Calculated properties

beta-Si3N4 (P63/m), Zn_Si center, charge -1, spin 1/2, about Cs symmetry, nucleus: N with 2 Si at 1.74 Å and 1 Zn at 1.99 Å, with the most spin / DD-PBE0 on HSE06 geometries / ¹⁴N Fermi contact hyperfine constant: 26.0 MHz / nitrogen-14 anisotropic hyperfine parameter (A∥ − a)/2: 36.3 MHz / ¹⁴N quadrupole coupling constant e²qQ/h: 4.56 MHz / Voronoi spin population of the atom: 0.744 electrons